Within HSE06, V_O near the a-SiO2/a-InGaZnO4 interface, model 2 (4.4 Å into the amorphous InGaZnO4 from interface 2, at a site bonded to 1 Ga + 1 In + 1 Zn) (remark: one site in one model; a metastable level; the glass itself may hold the carrier; a nearby site is lower; a lower state of another sort isn't counted; this method missed its lab check; includes rebonding) is found to have a vertical charge transition level above the VBM of amorphous InGaZnO4 (charge +1 → 0) of 3.22 eV, a lattice relaxation energy following the vertical +1 → 0 transition of 0.90 eV, a vertical charge transition level above the VBM of amorphous InGaZnO4 (charge 0 → +1) of 0.86 eV, a lattice relaxation energy following the vertical 0 → +1 transition of 1.46 eV and a configuration coordinate displacement ΔQ for the +1/0 transition of 9.5 amu^½ Å.